Calculated properties

## gallium arsenide, Sc(Ga)–V(Ga), minimum-energy geometry along the jump path
HSE results
remark: a rival form or path lies close; the same calculation in r2SCAN missed its lab check
min eig(Pij), elastic dipole tensor, q = -3, EF − E_VBM = 0 (positive for expansion): -2.5 eV
intermediate principal component of the defect elastic dipole in charge state -3, Fermi energy at the valence-band maximum, positive for a defect that expands the host: -0.9 eV
highest elastic dipole principal value for the defect with charge -3, Fermi level at the top of the valence band (expansion positive): -0.6 eV

## alpha-alumina, point defect Pb(Al), most stable configuration of each charge state
DD-r2SCAN results
remark: not checked against measurements
min eig(Pij), elastic dipole tensor, q = +1, EF − E_VBM = 0 (positive for expansion): 19.8 eV
intermediate principal component of the defect elastic dipole in charge state +1, Fermi energy at the valence-band maximum, positive for a defect that expands the host: 19.8 eV
highest elastic dipole principal value for the defect with charge +1, Fermi level at the top of the valence band (expansion positive): 23.0 eV

## 4H-SiC [P63mc], O on C's site next to Sc on Si's site, in its lowest form at each charge
r²SCAN results
remark: not checked against measurements
min eig(Pij), elastic dipole tensor, q = -1, EF − E_VBM = 0 (positive for expansion): 7.5 eV
intermediate principal component of the defect elastic dipole in charge state -1, Fermi energy at the valence-band maximum, positive for a defect that expands the host: 9.4 eV
highest elastic dipole principal value for the defect with charge -1, Fermi level at the top of the valence band (expansion positive): 30.3 eV

## HZO [Pc], C(O)–Sc(Hf), ordered phase of the alloy, minimum-energy defect configuration at each q
DD-r2SCAN results
remark: the spin is unsure; not checked against measurements
min eig(Pij), elastic dipole tensor, q = +1, EF − E_VBM = 0 (positive for expansion): -0.2 eV
intermediate principal component of the defect elastic dipole in charge state +1, Fermi energy at the valence-band maximum, positive for a defect that expands the host: 6.4 eV
highest elastic dipole principal value for the defect with charge +1, Fermi level at the top of the valence band (expansion positive): 8.5 eV